First-principles data

the gas-phase silylation Ti(N(CH3)2)3Cp + SiH4 → Ti(N(CH3)2)3(SiH3) + CpH; ωB97M-V//ωB97X-D3(BJ) (remark: not checked against measurements); ΔH‡ (298 K, singlet path, vs. separated reactants): 243.5 kJ/mol